formula  symmetry  method  resistivity–mean free path product along the worst axis [×10⁻¹⁶ Ω m²]  degree of spin polarization of the current [%]
TiCrSi  #189  r2SCAN  76.4  13